Calculations on LiAlCl4 (I-4) with LDA yield an inverse absorption coefficient α⁻¹ at 30.4 nm from time-dependent density functional theory of 478.4 nm, an inverse absorption coefficient α⁻¹ at 58.4 nm from time-dependent density functional theory of 13.6 nm, a TDDFT reflectance at 30.4 nm of 0.24 %, a TDDFT reflectance at 58.4 nm of 6.5 % and a ratio of the absorption depth at 30.4 nm to that at 58.4 nm of 35.2.

Calculations on Li2LaIn (Fm-3m) with PBEsol yield a PBEsol orientation-averaged coefficient of linear thermal expansion α at 300 K in the full quasiharmonic approximation of 22.4 ppm/K and a proportion of the expansion from γ > 0 modes offset by γ < 0 modes at 300 K in PBEsol of 0.0 %.

Calculations on Zn2SbBF4 (Pna21) with an independent-particle absorption spectrum (r2SCAN+rVV10, shifted to HSE06's gap) yield an optical anisotropy Δn (589 nm) of 0.155, an optical constant n at 589 nm of 2.17 and a calculated offset of the absorption edge above E_g of 0.18 eV.

With r2SCAN, we obtain for PbZnGeO4 (Cc) a total magnetic moment per atom of 0.00 μB/atom.

With BEEF-vdW, we obtain for Mg2CdMoO6 (R3) a cell volume per atom of 11.6 Å3/atom.

With r2SCAN, we obtain for AuCN (R3m) a cell volume per atom of 19.6 Å3/atom.

With r2SCAN, we obtain for KLi2SbS4 (I-42m) a ρ of 2.62 g/cc, a ΔE vs. competing phases of -9 meV per atom and a cohesive energy of 3.33 eV/atom.

Calculations on Li4ZnN2 (R-3m) with AMSET (r2SCAN's bands fitted to HSE06's, with spin-orbit coupling) yield a fraction of hole scattering due to polar phonons in the pure crystal at 300 K of 82 %.

With PBEsol, we obtain for ScAg2 (I4/mmm) a ΔE_f of -0.34 eV/atom.

With r2SCAN, we obtain for Ca2Ga2Te (R-3m) a ρ of 4.34 g/cc, a ΔE vs. competing phases of 60 meV per atom, a cohesive energy of 3.49 eV/atom and a density of states at the Fermi level of 0.21 per eV per atom.

With r2SCAN, we obtain for Sc2Cu2In (P4/mbm) a ρ of 6.16 g/cc, a ΔE vs. competing phases of -36 meV per atom, a cohesive energy of 4.07 eV/atom and a density of states at the Fermi level of 0.69 per eV per atom.

Calculations on SrSbSe2F (P21/c) with an independent-particle absorption spectrum (r2SCAN+rVV10, shifted to HSE06's gap) yield an optical anisotropy Δn (589 nm) of 0.785, an optical constant n at 589 nm of 3.05 and a calculated offset of the absorption edge above E_g of 0.02 eV.